Calculated properties

We ran r2SCAN+rVV10 on a regular Si-Si bond site in the near-interface region of SiO2 on (001)-oriented Si0.75Ge0.25 pseudomorphically strained to Si (1.6 Å into the Si0.75Ge0.25 from interface 1, total charge 0, reaction: Si-Si + NH3 → Si-NH2 + H-Si) (remark: one path at one site in one model; the start differs between HSE06 and r2SCAN; not checked against measurements) and found that its initial-state energy on the reaction path, measured from the bare neutral site and isolated NH3 is 0.09 eV.
When Ni4Ti3 (R-3, no. 148) (DFT-r2SCAN optimised crystal structure) is calculated with HSE06 + Boltzmann transport with a constant mean free path (remark: not checked against measurements), the transverse ordinary magnetoresistance Δρ/ρ_0 (three-axis mean, B × mean free path = 100 T·nm) is 2.7 %, the transverse ordinary magnetoresistance Δρ/ρ_0 (three-axis mean, B × mean free path = 1000 T·nm) is 58 %, the longitudinal orbital MR ratio [ρ(B) − ρ(0)]/ρ(0) at Bℓ = 100 T nm, three-axis mean is 1.5 % and the longitudinal orbital MR ratio [ρ(B) − ρ(0)]/ρ(0) at Bℓ = 1000 T nm, three-axis mean is 29 %.
We ran ωB97M-V//ωB97X-D3(BJ) on the gas-phase dissociative electron attachment e⁻ + IrCp(CO)(OH2) → IrCp(CO)⁻ + H2O (remark: not checked against measurements) and found that its thermodynamic threshold energy at 0 K is -0.69 eV.
We ran r2SCAN on H_i in a-In-Sn-Zn-O (In:Sn:Zn = 3:1:2) (charge q = -1, H threefold coordinated to In at 1.88, 2.07 and 2.36 Å, with its closest O 2.53 Å away) (remark: a learned potential made the glass; this method's wavenumbers just missed their lab check) and found that its highest H vibrational frequency in the harmonic approximation is 1421 cm⁻¹ and its q_Bader(H) is -0.47 e.
When an Al atom (in CH3AlCl; bonded to C and Cl, and to 2 N of the surface) of the adsorbed product of the step N-H* + AlMe2Cl → N-AlMeCl* + CH4 on AlN(10-10) with one NH2 adsorbed at each top-layer Al site and one H at each top-layer N site (areal coverage of 1.08 per square nanometer) is calculated with PBEsol ΔSCF on r2SCAN+rVV10 geometries (remark: its lab check passed, but had no case like this; its calibration, in a metal, may not carry over; the product may have lower forms), the Al 2p3/2 core-level binding energy (CLBE, from the surface's pre-adsorption vacuum level, aligned to one measured peak) is 77.81 eV.
We ran r2SCAN on a Ga atom (bonded to 5 O; to 4 O without the defect; 2.42 Å from the defect) at an O vacancy holding one H (charge -1; as H on metal; the missing O was bonded to 2 In and 2 Ga; nearest metals Ga at 2.1 Å, In at 2.4 Å, Ga at 2.4 Å, In at 2.8 Å and In at 3.2 Å) in amorphous InGaZnO4 (cooled at 270 K/ps) (remark: such values missed their lab check; a learned potential made the glass; it may ionize in a larger cell; metals trap two of the electrons, and in HSE06 such forms are almost never as stable as charge +1; includes a lasting rearrangement of the glass) and found that its ⁷¹Ga quadrupole coupling constant (C_Q) is 20.8 MHz and its electric-field-gradient (EFG) asymmetry η is 0.13.
We ran RPBE on r2SCAN geometries on a primary N recoil in Si3N4 (β-Si3N4 structure, on a threefold axis, bonded to 3 Si, 182-atom cell at 0 K, kicked along [-0.81 1 -0.19 -0.42], 18° from pointing at a bonded neighbour, on a line that passes 0.6 Å from the Si atom 1.6 Å ahead, one trajectory after a recoil of 32.6 eV) (remark: not checked against measurements) and found that its stored energy E_stored of the displacement damage after structural relaxation is 9.23 eV.
When the N dopant at the O site of amorphous In-Zn-O with cation ratio In:Zn = 5:1 (O site, originally CN = 3 with r(O–In) = 2.06, 2.13, 2.24 Å) is calculated with HSE06 (remark: a learned potential made the glass; not checked against measurements, and a related check on crystals missed; one site in one model), the O vacancy filling energy relative to ½N2 (q = 0 empty, q = -1 filled, E_F at the CBM, negative if exothermic) is 1.47 eV.
When cyclo[CCH(O)CHCHCHCH2]* on Rh(211) is calculated with r2SCAN+rVV10//rev-vdW-DF2 (remark: the same calculation in rev-vdW-DF2 missed its lab check; the slab's lower magnetic state isn't used), the formation energy taking H2O(g), CH4(g) and H2(g) as reference states is 5.79 eV.
We ran r2SCAN on an O atom (neighbours Zn at 1.96 Å (which has 4 O), In at 2.19 Å (5 O), In at 2.20 Å (6 O), In at 2.23 Å (6 O); 2.37 Å from the defect) at interstitial H (charge 0; as H on metal; nearest metals Zn at 1.7 Å, In at 2.5 Å, Ga at 2.6 Å, In at 2.7 Å and In at 2.7 Å) in a-InGaZnO (In:Ga:Zn = 2:1:1) (remark: a learned potential made the glass; this form is never the stable one in HSE06) and found that its s-orbital spin population in the atom's PAW sphere is 0.005 electrons and its p-projected spin density integrated over the atomic PAW sphere is 0.156 electrons.
When an isolated pair of neutral Tc and Ag atoms (lowest electronic state found, spin-unrestricted) is calculated with scalar-relativistic Hartree-Fock (remark: unlike r2SCAN's), the difference between the numbers of majority- and minority-spin electrons at 2.4 Å is 6.
When F⁻-mediated splitting of GeCl(OH)2-OGeH3 (GeO2 model cluster) at its Ge–O bond under aqueous conditions (3 extra explicit H2O, [etchant] = 1 M, associative pathway) is calculated with r2SCAN-D4/SMD//B3LYP-D4 (remark: this method missed its lab check), the free energy of adduct intermediate IM3 with respect to the isolated reactants at 25 °C is 10.6 kJ/mol, the ΔG_TS4 relative to the sum of the isolated reactants (Ge-O scission, T = 25 °C) is 22.6 kJ/mol and the free energy of the product complex with respect to the isolated reactants at 25 °C is -13.7 kJ/mol.
When the gas-phase reaction Al(CH3CH(CH3)O)(CH3)2 → Al(CH3)3 + CH3CHO is calculated with PBE0-D3(BJ), the absolute value of the TS imaginary frequency is 242 cm⁻¹, the d_TS(C–C) of the breaking bond is 2.351 angstrom, the Al-O bond length in the transition state (breaking bond) is 1.899 angstrom and the Al-C bond length in the transition state (forming bond) is 2.082 angstrom.
When tantalum- and nitrogen-doped tetragonal HfO2 (space group P42/nmc) with Ta on 12.5% of the cation sites and N on 6.25% of the anion sites (zero external stress, random alloy modelled by one Hf28Ta4O60N4 SQS) is calculated with r2SCAN+rVV10 (remark: not checked against measurements; the tetragonal cell is distorted, and is tetragonal only on average), the shortest pseudocubic lattice parameter is 5.051 angstrom, the middle pseudocubic lattice parameter is 5.060 angstrom and the maximum pseudocubic lattice parameter is 5.202 angstrom.
We ran rev-vdW-DF2 on cyclo[CH2CHCHCHCHCH]* on N/Ti-terminated TiN(100) (remark: this method missed its lab check) and found that its reaction energy of formation from gaseous CH4 and gaseous H2 is 5.74 eV.
We ran scalar-relativistic CCSD(T) on a pair of neutral F and Sc atoms in vacuum (b = 0 trajectory on the lowest electronic state found, as a function of relative translational energy) (remark: not checked against measurements) and found that its r_min(E = 1 eV) is 1.315 angstrom, its r_min(E = 3 eV) is 1.273 angstrom, its r_min(E = 10 eV) is 1.166 angstrom, its r_min(E = 30 eV) is 0.991 angstrom, its r_min(E = 100 eV) is 0.761 angstrom and its r_min(E = 300 eV) is 0.573 angstrom.
We ran transition-state theory on r2SCAN+rVV10 on the reaction O-[C4H12NSi]* + Hf(NMe2)4 → O-Hf(NMe2)3* + [C4H12NSi]NMe2 (Hf(NMe2)4 = tetrakis(dimethylamido)hafnium) at a full inhibitor layer of bis(dimethylamino)dimethylsilane (bound by SiMe2(NMe2)2 + H* → SiC4H12N* + C2H7N; 2.1 per nm²) on amorphous SiO2 with 4.1 OH/nm² (1.45 nm² surface unit cell, gas-phase pressure of 10 Pa) (remark: not checked against measurements; one patch of a glass that a learned potential made; the slab has a lower form; with estimated vibrations) and found that its base-10 logarithm of the per-site net rate in s⁻¹ at 150 °C, assuming no competing reactions is -19.3, its base-10 logarithm of the per-site net rate in s⁻¹ at 250 °C, assuming no competing reactions is -16.4 and its base-10 logarithm of the per-site net rate in s⁻¹ at 350 °C, assuming no competing reactions is -14.4.
We ran harmonic transition-state theory on r2SCAN+rVV10//rev-vdW-DF2 on decomposition of adsorbed Al(C2H5)2Cl to adsorbed Al(C2H5)Cl and adsorbed C2H5 on Al-terminated θ-CuAl2(001) (remark: the same calculation in rev-vdW-DF2 missed its lab check on barriers) and found that its log10(k_f/s⁻¹) at 200 °C is 8.7, its log10(k_f/s⁻¹) at 300 °C is 9.2, its log10(k_f/s⁻¹) at 400 °C is 9.5, its log₁₀(k_−1/s⁻¹), reverse step, per site with θ = 1 for each reacting adsorbate, T = 300 °C is 9.2 and its base-10 logarithm of the reactive sticking coefficient at 300 °C is 0.0.
We ran r2SCAN on an In atom (bonded to 5 O at 2.03 to 2.41 Å) in a-InGaZnO (In:Ga:Zn = 4:1:1) (undefected host, quenched structure no. 3) (remark: such values missed their lab check, which had only other elements; a learned potential made the glass) and found that its nuclear quadrupole interaction constant C_Q(¹¹⁵In) is -326 MHz and its electric-field-gradient (EFG) asymmetry η is 0.62.
We ran r2SCAN+rVV10 on the reaction Ru(chd)(CO)3 → Ru(chd)(CO)2* + CO* (Ru(chd)(CO)3 = tricarbonyl(1,3-cyclohexadiene)ruthenium) at a full inhibitor layer of aniline (bound by aniline → C6H6N* + ½ H2; 1.9 per nm²) on bare Ru(0001) (1.57 nm² cell) (remark: not checked against measurements; from a constrained structure, not a true saddle) and found that its E_TS relative to the separated reactants is -4.00 eV and its transition-state destabilization by the inhibitor (positive if raised), inhibited minus uninhibited surface at their respective best sites is 0.06 eV.
When interstitial F next to the Ge vacancy (F(i)–V(Ge)) in zinc-blende SiGe (F-43m, no. 216) (an ordered alloy, charge -2, spin 1/2, about Cs symmetry, nucleus: Si with 4 Ge at 2.39 to 2.41 Å, 2.39 Å from the atom with the most spin, mean of 2 alike) is calculated with HSE06, the local spin population from Voronoi analysis is 0.030 electrons, the s-orbital spin population in the atom's PAW sphere is 0.001 electrons, the p-projected spin magnetization within the atom's PAW sphere is 0.005 electrons and the d-orbital spin population in the atom's PAW sphere is 0.002 electrons.
When the aqueous cleavage of the Si-F bond of Si(OSiH3)2(OH)-F (a cluster model of fluorinated SiO2) by water (3 additional explicit water molecules, pure water, associative mechanism) is calculated with PBE0-D3(BJ)/SMD//B3LYP-D4 (remark: this method missed its lab check), the Gibbs energy change ΔG for forming the prereaction complex from the separated reactants at 25 °C is 9.2 kJ/mol, the Gibbs free energy change at 25 °C from the separated reactants to transition state 1 (Si-O bond-forming step) is 45.0 kJ/mol, the ΔG for forming the first intermediate, an adduct, from the separate reactants at 25 °C is 34.2 kJ/mol, the relative Gibbs energy of TS2 (3 H transfers, 25 °C, separated reactants = 0) is 53.9 kJ/mol, the Gibbs free energy of the second intermediate (adduct) relative to the separated reactants at 25 °C is 49.9 kJ/mol and the ΔG of TS3 vs. separated reactants (Si-F bond breaking, 2 H transfers, 25 °C) is 63.3 kJ/mol.
We ran one-shot HSE06 on r2SCAN+rVV10 orbitals and geometries on a vacuum-separated HfO2 (100) slab containing 2 cation planes and constructed from the cubic structure (space group Fm-3m) (symmetry-restricted, without adsorbates) (remark: not checked against measurements) and found that its parent bulk phase energy with the monoclinic (P21/c) bulk set to zero is 238.1 meV per cation.
We ran ωB97M-V//r2SCAN+rVV10 on the ligand transfer O* + COF2 → O-COF* + F*, which hands F to a top In atom (originally bonded to 5 O) on clean In2O3(111), bixbyite (D5_3) structure (surface area of 1.78 nm² per cell) (remark: not checked against measurements; the ligand ends on another atom) and found that its E_rxn at the lowest-energy site found, separated reactants → product is -2.60 eV.
We ran ωB97X-D3(BJ) on the TiI4 + BCl3 → TiClI3 + BCl2I ligand-exchange transition state in the gas phase (step 2 of 2 on the singlet surface) and found that its absolute value of the imaginary frequency is 170 cm⁻¹ and its sum of Hirshfeld charges on the atoms of the first reactant is 0.11 e.
We ran PBEsol on perovskite SrTiO3 with 7 Ti replaced by Zr in a supercell of 8 formula units (single-domain crystal at 0 K modeled by one zero-stress SQS, strain held fixed, space group P-1, pseudocubic lattice constants a ≤ b ≤ c) (remark: not checked against measurements; omits the quantum motion that keeps real SrTiO3 non-polar) and found that its large-signal permittivity along b over ±1 MV/cm is 69.9, its b-axis polarisation at 1 MV/cm relative to zero field is 6.10 μC/cm² and its energy-storage density W at E = 1 MV/cm (E ∥ b) is 2.68 J/cm³.
When the etch step (*Si)2(*SiH)SiH + MeOH(g) → (*Si)2(*SiH)Si(OCH3) + H2(g) (MeOH replacing H) on (2×1)-reconstructed Si(100) carrying one H on every dimer atom (surface area of 1.18 nm² per cell) is calculated with transition-state theory on ωB97M-V//r2SCAN+rVV10 with a CCSD(T) cluster correction (remark: r2SCAN+rVV10 missed its lab check on barriers), the log10(rate/s⁻¹) per free site, from the gas at 1 Torr and 25 °C is -21.1, the log10(rate/s⁻¹) per free site, from the gas at 1 Torr and 250 °C is -11.4, the log10(rate/s⁻¹) per free site, from the gas at 1 Torr and 600 °C is -6.0, the log10(k/s⁻¹) from the adsorbed state at 25 °C is -15.6, the log10(k/s⁻¹) from the adsorbed state at 250 °C is -4.0 and the log10(k/s⁻¹) from the adsorbed state at 600 °C is 2.2.
When an In atom (neighbours O at 2.11, 2.16, 2.26, 2.30 and 2.38 Å; H at 1.86 Å; nearest metal Zn at 3.18 Å; 1.86 Å from the defect) at an O vacancy holding one H (charge +1; as H on metal; the missing O was bonded to 4 In; nearest metals In at 2.1 Å, In at 2.2 Å, In at 2.8 Å, Zn at 3.2 Å and In at 3.2 Å) in amorphous indium zinc oxide with an atomic In:Zn ratio of 1:1 is calculated with HSE06 on r2SCAN geometries (remark: such values missed their lab check, which had only other elements; a learned potential made the glass; includes a lasting rearrangement of the glass), the nuclear quadrupole interaction constant C_Q(¹¹⁵In) is -259 MHz and the electric-field-gradient (EFG) asymmetry η is 0.80.
We ran PBE0-D3(BJ)//ωB97X-D3(BJ) on bond scission in a free Ni(CO)2(NH3) molecule to form Ni(CO)2 and NH3 (remark: not checked against measurements) and found that its bond dissociation energy at 0 K is 0.93 eV.
When diffusion of the interstitial N in bulk L12 Al3Sc is calculated with PBEsol (remark: not checked against measurements), the activation energy for migration is 1.10 eV.
When MoF3 adsorbed on the Mo(111) surface is calculated with RPBE//rev-vdW-DF2 (remark: the same calculation in rev-vdW-DF2 missed its lab check on binding energies), the G_ads (harmonic), 10 Pa, 200 °C is -3.51 eV, the G_ads (harmonic), 10 Pa, 300 °C is -3.23 eV and the G_ads (harmonic), 10 Pa, 400 °C is -2.94 eV.
We ran scalar-relativistic MP2 on an isolated pair of neutral N and Sb atoms (lowest electronic state found, relative to the separate atoms) (remark: not checked against measurements) and found that its E_int at R = 0.15 Å is 11640.0 eV, its E_int at R = 0.2 Å is 6759.7 eV, its E_int at R = 0.25 Å is 4189.3 eV, its E_int at R = 0.3 Å is 2749.7 eV, its E_int at R = 0.35 Å is 1906.1 eV and its E_int at R = 0.4 Å is 1378.4 eV.